Computed values

We ran r2SCAN+D3(BJ) on CSe<sub>2</sub> (#64) (at 1 GPa) and found that its enthalpy relative to the R-3c structure is -13.59 meV/atom.